Simulation summary

HSE06 predicts that an O vacancy near the interface of amorphous Al2O3 on ZnO(11-20) (0.8 Å into the amorphous Al2O3 from interface 2, at a site bonded to 2 Al + 1 Zn) (remark: one site in one model; one charge is only metastable; includes a wider rearrangement of the stack; not converged with the cell's size; a lower structure may be missing; this method missed its lab check) has an E_t − E_v (+2/+1), ZnO of 3.70 eV, a (+2/+1) charge transition level below the CBM of ZnO of -1.18 eV, a defect level (+2/+1) above E_V of a-Al₂O₃ of 4.26 eV, a conduction band minimum of amorphous Al₂O₃ minus the (+2/+1) charge transition level of 1.18 eV, an E_t − E_v (+2/0), ZnO of 2.99 eV and a (+2/0) charge transition level below the CBM of ZnO of -0.47 eV.